With r2SCAN+U, we obtain for Ba2CuZnMn2F14 [C2/c] a total magnetic moment per atom of 0.3 μB/atom. With r2SCAN+rVV10, we obtain for rhombohedral SrLaSeS [R3m, No. 160] a volume of 27 Å3/atom. With r2SCAN, we obtain for tetragonal HfMnRhPt [I-4m2, No. 119] a computed electronic band gap E_g with SOC included of 0.00 eV. Calculations on monoclinic Sc₂Ti₄Ga₃C₃ [C2/c, No. 15] with r2SCAN yield a volume of 14 Å3/atom. Calculations on tetragonal CoNi₉Ga₂ [P4/mmm, No. 123] with r2SCAN yield a C11 of 286 GPa, a C12 of 173 GPa, a C13 of 166 GPa, a C33 of 288 GPa, a C44 of 137 GPa and a C66 of 143 GPa. With r2SCAN+U+rVV10, we obtain for tetragonal K₃Cu₂Br₇ [I4/mmm, No. 139] a CIE 1976 lightness of 29, an a* of 9, a CIELAB b* of 23 and a CIELAB chroma C* of 24. With r2SCAN with spin–orbit coupling, we obtain for tetragonal MgGeP₂ [P-4m2, No. 115] a spin-orbit-induced spin splitting in the valence band of 0.00 meV and an energy separation of the spin-split conduction bands of 0.00 meV. With r2SCAN, we obtain for rhombohedral La₃MgFe₈ [R3m, No. 160] a modulus of elasticity in shear of 38.1 GPa, a Young's modulus of 99.0 GPa, a negative ratio of transverse to axial strain of 0.30, a volumetric mass density of 7.20 g/cm³, a bulk modulus of 82.3 GPa and a universal anisotropy index A^U of 0.39. With r2SCAN+rVV10, we obtain for monoclinic Rb(NH₃)₂Br [C2/c, No. 15] a number of electrons in occupied 4p states per Rb atom of 6.0, a normalized first moment of the occupied Rb 4p projected density of states about the VBM of -9.09 eV, a number of electrons in occupied 2p states per N atom of 4.4, a normalized first moment of the occupied N 2p projected density of states about the VBM of -3.84 eV, a number of electrons in occupied 1s states per H atom of 0.5 and a normalized first moment of the occupied H 1s projected density of states about the VBM of -5.67 eV. Calculations on hexagonal SmCuPb [P6₃mc, No. 186] with r2SCAN yield a spectral reflectance R(λ) at 450 nm of 48 %, a spectral reflectance R(λ) at 550 nm of 55 %, a spectral reflectance R(λ) at 633 nm of 59 % and a spectral reflectance R(λ) at 650 nm of 60 %. Calculations on monoclinic ZnTiV(PO₄)₃ [Cc, No. 9] with r2SCAN+U yield a C46 of 3.0 GPa. Calculations on MgHg2CdS4 [I-42m] with r2SCAN+rVV10 yield a S-site V_zz of -4.85 ×10²¹ V/m², a η_Q(S) of 0.62, a S NQCC (absolute value) of 8.13 MHz and a highest nuclear quadrupole resonance frequency of sulfur of 4.32 MHz. With r2SCAN, we obtain for cubic Zr₂Mo [Fd-3m, No. 227] a bare Drude plasma energy of 2.20 eV, a first (lowest) plasmon energy of 18.94 eV, a localized surface plasmon resonance quality factor −ε_1/ε_2 at 633 nm of 0.27, an α_s (opaque sample) of 34 %, a visible light transmittance of a 10 nm film of 15 % and a ⟨ε_2^inter⟩ (800–2500 nm) of 60. Calculations on BaGa2Cl8 [P2/c] with r2SCAN+rVV10 shifted to the HSE06 gap yield a refractive index in the long-wavelength limit of 1.68, a high-frequency dielectric constant of 2.84, a refractive index n (λ = 589 nm) of 1.71, a Δn(λ → ∞) of 0.007, a birefringence Δn at 589 nm of 0.008 and an Abbe's number of 44. With r2SCAN, we obtain for monoclinic Ti₂Pd₂Pt₅ [C2/m, No. 12] a DOS at the Fermi level (SOC included) of 0.64 per eV per atom. With r2SCAN, we obtain for rhombohedral Y₈GeP₃S₄ [R-3m, No. 166] a bare Drude plasma energy of 4.52 eV, a minimum unscreened plasma energy over polarizations of 4.43 eV, a first (lowest) plasmon energy of 1.40 eV, a width of the transparency window above the plasmon of 0.00 eV, an α_s (opaque sample) of 59 % and a visible light transmittance of a 10 nm film of 61 %.